Calculated properties

## Zr2CoGa3 in P6_3/mmc, (10-10) facet, 13.5 Å film
HSE06 results
work function φ: 3.70 eV